{"compound": "Bi2Ga2Al2O9", "space_group": "Pbam, no. 55", "method": "r2SCAN meta-GGA", "1D u_rms(Bi) at 298 K [angstrom]": 0.074, "1D u_rms(Ga) at 298 K [angstrom]": 0.066, "1D u_rms(Al) at 298 K [angstrom]": 0.065, "1D u_rms(O) at 298 K [angstrom]": 0.083}
{"compound": "Sr4Cu2WMoO12", "space_group": "P4/m", "method": "r2SCAN meta-GGA", "1D u_rms(Sr) at 298 K [angstrom]": 0.090, "1D u_rms(Cu) at 298 K [angstrom]": 0.073, "1D u_rms(W) at 298 K [angstrom]": 0.060, "1D u_rms(Mo) at 298 K [angstrom]": 0.062, "1D u_rms(O) at 298 K [angstrom]": 0.096}
{"compound": "BaY2MgO5", "space_group": "Immm, no. 71", "method": "r2SCAN meta-GGA", "1D u_rms(Ba) at 298 K [angstrom]": 0.091, "1D u_rms(Y) at 298 K [angstrom]": 0.062, "1D u_rms(Mg) at 298 K [angstrom]": 0.078, "1D u_rms(O) at 298 K [angstrom]": 0.085}
{"compound": "Zr5Sn3Se", "space_group": "P6_3/mcm, no. 193", "method": "r2SCAN meta-GGA", "1D u_rms(Zr) at 298 K [angstrom]": 0.071, "1D u_rms(Sn) at 298 K [angstrom]": 0.072, "1D u_rms(Se) at 298 K [angstrom]": 0.075}
{"compound": "YSbF8", "space_group": "P2_1/m, no. 11", "method": "r2SCAN meta-GGA", "1D u_rms(Y) at 298 K [angstrom]": 0.089, "1D u_rms(Sb) at 298 K [angstrom]": 0.089, "1D u_rms(F) at 298 K [angstrom]": 0.127}
{"compound": "Ag2BeSnSe4", "space_group": "I-42m, no. 121", "method": "r²SCAN+rVV10", "1D u_rms(Ag) at 298 K [angstrom]": 0.194, "1D u_rms(Be) at 298 K [angstrom]": 0.124, "1D u_rms(Sn) at 298 K [angstrom]": 0.111, "1D u_rms(Se) at 298 K [angstrom]": 0.127}
{"compound": "SrMnO2I", "space_group": "Cmcm, no. 63", "method": "r²SCAN+U", "1D u_rms(Sr) at 298 K [angstrom]": 0.098, "1D u_rms(Mn) at 298 K [angstrom]": 0.096, "1D u_rms(O) at 298 K [angstrom]": 0.100, "1D u_rms(I) at 298 K [angstrom]": 0.122}
{"compound": "LaMgPd", "space_group": "P-62m, no. 189", "method": "r2SCAN meta-GGA", "1D u_rms(La) at 298 K [angstrom]": 0.108, "1D u_rms(Mg) at 298 K [angstrom]": 0.115, "1D u_rms(Pd) at 298 K [angstrom]": 0.124}